Computed values

Task: estimate the r2SCAN with HSE06 band edges result for a Va_O center in Rb2In2Te6O16 (P-1) (Wyckoff 2i, x = 0.27, y = 0.89, z = 0.15, growth conditions giving the defect its lowest formation energy) (remark: further charges may be stable).
Answer: formation energy (charge +2, Fermi level at VBM) -2.54 eV, formation energy (charge +1, Fermi level at VBM) -0.66 eV and formation energy (charge 0, Fermi level at VBM) 1.56 eV

Q: What does r2SCAN+rVV10 with HSE06 band edges give for a C_As center in Al2Sr3As4 (C2/c) (Wyckoff position 8f (0.16, 0.08, 0.57), at the chemical potential limit most favorable to the defect) (remark: further charges may be stable)?
A: The formation energy (charge +1, Fermi level at VBM) is 3.32 eV, the formation energy (charge 0, Fermi level at VBM) is 2.54 eV and the formation energy (charge -1, Fermi level at VBM) is 2.73 eV.

Task: estimate the r2SCAN with HSE06 band edges result for a Cr_Mo center in Mo2YSbO9 (C2/c) (Wyckoff position 8f (0.25, 0.19, 0.7), at the chemical potential limit most favorable to the defect) (remark: further charges may be stable).
Answer: formation energy (charge 0, Fermi level at VBM) 1.89 eV, formation energy (charge -1, Fermi level at VBM) 4.93 eV and formation energy (charge -2, Fermi level at VBM) 8.50 eV

Q: What does r2SCAN+rVV10 with HSE06 band edges give for a Te_Bi center in Bi4Au3Y3 (I-43d) (at the allowed chemical potentials that minimize its formation energy)?
A: The formation energy (charge +1, Fermi level at VBM) is 0.36 eV and the formation energy (charge 0, Fermi level at VBM) is 1.10 eV.